CN [Pnnm, #58], substitutional aluminum impurity at the nitrogen site (Al_N), 1 in 16 by PET-OMat-S+D3(BJ) (machine-learned potential) => substitution energy 4.25 eV
AuPdTi₆ [Pm3̄, #200], substitutional copper impurity at the palladium site (Cu_Pd), 1 in 4 by r2SCAN => substitution energy 1.17 eV